transition-state theory on optB88-vdW//r2SCAN+rVV10 gives the reaction [C4H9S]* + Hf(NMe2)4 → NMe2* + [C4H9S]Hf(NMe2)3 (Hf(NMe2)4 = tetrakis(dimethylamido)hafnium) at a full inhibitor layer of butanethiol (bound by BuSH → C4H9S* + H*; 0.8 per nm²) on bare amorphous HfO$_{2}$ surface (in-plane cell area 1.19 nm², pressure of the gas 10 Pa) (remark: not checked against measurements; in the adsorbed product the ligand only bridges to the surface; no saddle was found; one patch of a glass that a learned potential made; the products lie above the transition state; with estimated vibrations) a log10(net TOF / s⁻¹) at 150 °C, without competing reactions of -16.5, a log10(net TOF / s⁻¹) at 250 °C, without competing reactions of -9.1 and a log10(net TOF / s⁻¹) at 350 °C, without competing reactions of -4.1.
transition-state theory on r2SCAN+rVV10 gives the reaction Ru(EtCp)(NC4H4) → C11H12NRu* + H* (by C-H scission; Ru(EtCp)(NC4H4) = (ethylcyclopentadienyl)(pyrrolyl)ruthenium) at a full inhibitor layer of butanethiol (bound by BuSH → C4H9S* + ½ H2; 6.1 per nm²) on clean (111) facet of Cu (in-plane cell area 1.48 nm², pressure of the gas 10 Pa) (remark: not checked against measurements; a surface atom is drawn up, over an unknown barrier; from a constrained structure, not a true saddle; the final products' energy is unknown; with estimated vibrations) a log10(net TOF / s⁻¹) at 150 °C, without competing reactions of -51.7, a log10(net TOF / s⁻¹) at 250 °C, without competing reactions of -41.9 and a log10(net TOF / s⁻¹) at 350 °C, without competing reactions of -35.2.
transition-state theory on optB88-vdW//r2SCAN+rVV10 gives the reaction RuO4 → RuO3* + O* at a full inhibitor layer of butanoic acid (bound by nPrCOOH → C4H7O2* + ½ H2; 6.3 per nm²), less one molecule per cell, on clean (0001) facet of Ru (in-plane cell area 1.57 nm², pressure of the gas 10 Pa) (remark: not checked against measurements; from a constrained structure, not a true saddle; the adsorbed precursor is ionized, so this holds only at about one per cell; the inhibitors move aside, over an unknown barrier; the rate leaves out the wait in a deeper state, so may be far too fast; the top may be a constrained point on the way into the layer; with estimated vibrations) a log10(net TOF / s⁻¹) at 150 °C, without competing reactions of 1.3, a log10(net TOF / s⁻¹) at 250 °C, without competing reactions of 1.2 and a log10(net TOF / s⁻¹) at 350 °C, without competing reactions of 1.1.
transition-state theory on optB88-vdW//r2SCAN+rVV10 gives the reaction [C8H18O3P]H* + MoCl5 → [C8H18O3P]MoCl4* + HCl at a full inhibitor layer of octylphosphonic acid (bound by OctPO3H2 → PC8H18O3* + ½ H2; 5.4 per nm²) on clean (110) facet of W (in-plane cell area 1.48 nm², pressure of the gas 10 Pa) (remark: not checked against measurements; each molecule is taken to wait as the bound ion; from a constrained structure, not a true saddle; the adsorbed precursor is ionized, so this holds only at about one per cell; the final products' energy is unknown; with estimated vibrations) a log10(net TOF / s⁻¹) at 250 °C, without competing reactions of -23.3, a log10(net TOF / s⁻¹) at 400 °C, without competing reactions of -16.5 and a log10(net TOF / s⁻¹) at 550 °C, without competing reactions of -13.7.
transition-state theory on ωB97M-V//r2SCAN+rVV10 gives the reaction AlH3(NMe3) → AlH3* + NMe3 (AlH3(NMe3) = trihydrido(trimethylamine)aluminium) at a full inhibitor layer of (dimethylamino)trimethylsilane (bound by SiMe3(NMe2) + H* → SiC3H9* + C2H7N; 2.8 per nm²), less one molecule per cell, on amorphous SiO$_{2}$ with 4.1 OH/nm² (in-plane cell area 1.45 nm², pressure of the gas 10 Pa) (remark: not checked against measurements; from a constrained structure, not a true saddle; one patch of a glass that a learned potential made; the products lie above the transition state; the slab has a lower form; with estimated vibrations) a log10(net TOF / s⁻¹) at 150 °C, without competing reactions of -1.6, a log10(net TOF / s⁻¹) at 250 °C, without competing reactions of -0.6 and a log10(net TOF / s⁻¹) at 350 °C, without competing reactions of 0.1.
transition-state theory on r2SCAN+rVV10 gives the reaction RuCpEt(CO)2 → Ru(C5H5)(CO)2* + Et* (RuCpEt(CO)2 = dicarbonyl(cyclopentadienyl)(ethyl)ruthenium) at a full inhibitor layer of acetic acid (bound by AcOH → C2H3O2* + ½ H2; 5.6 per nm²), less one molecule per cell, on pristine TiN(100) (in-plane cell area 1.78 nm², pressure of the gas 10 Pa) (remark: not checked against measurements; the product can fall back, so it assumes a further step that takes 1 s; with estimated vibrations) a log10(net TOF / s⁻¹) at 150 °C, without competing reactions of -9.5, a log10(net TOF / s⁻¹) at 250 °C, without competing reactions of -10.4 and a log10(net TOF / s⁻¹) at 350 °C, without competing reactions of -11.1.
transition-state theory on ωB97M-V//r2SCAN+rVV10 predicts that the reaction O-H* + Mo(PhEt)2 → O-Mo(PhEt)(PhEt·H)* (Mo(PhEt)2 = bis(ethylbenzene)molybdenum) on β-Si$_{3}$N$_{4}$(0001) with surface group densities of 6.0 nm⁻² (OH) and 6.0 nm⁻² (NH) (in-plane cell area 1.50 nm², pressure of the gas 10 Pa) (remark: r2SCAN+rVV10 missed its lab check on sticking probabilities; a lower path may exist; the product can fall back, so it assumes a further step that takes 1 s; the slab has a lower form) has a log10(net TOF / s⁻¹) at 150 °C, without competing reactions of -11.7, a log10(net TOF / s⁻¹) at 250 °C, without competing reactions of -12.4, a log10(net TOF / s⁻¹) at 350 °C, without competing reactions of -12.8 and a log10(net TOF / s⁻¹) at 450 °C, without competing reactions of -13.1.
transition-state theory on r2SCAN+rVV10 predicts that the reaction Ru(cymene)(chd) → Ru(cymene)* + chd (Ru(cymene)(chd) = (1,3-cyclohexadiene)(p-cymene)ruthenium) on amorphous Al$_{2}$O$_{3}$ with 7.2 OH/nm² (in-plane cell area 1.11 nm², pressure of the gas 10 Pa) (remark: this method missed its lab check on sticking probabilities; a lower path may exist; crowded by its periodic images; includes a surface proton's move; one patch of a glass that a learned potential made; other bonds change too; the adsorbed product is no minimum; the products lie above the transition state; the saddle may be that of another motion; the slab has a lower form) has a log10(net TOF / s⁻¹) at 150 °C, without competing reactions of -27.5, a log10(net TOF / s⁻¹) at 250 °C, without competing reactions of -21.5, a log10(net TOF / s⁻¹) at 350 °C, without competing reactions of -17.6 and a log10(net TOF / s⁻¹) at 450 °C, without competing reactions of -14.7.